Calculated properties

Formula & Symmetry & Theory & Volume [Å³/atom] \\
\hline
HfPbB & #164 & DFT-r2SCAN & 18.3 \\
GaHfOSe$_2$ & #160 & DFT-r2SCAN & 21.2 \\
W$_9$PbAs$_2$ & #123 & DFT-r2SCAN & 17.2 \\
Zr$_3$Pb$_2$C$_2$ & #166 & DFT-r2SCAN & 19.1 \\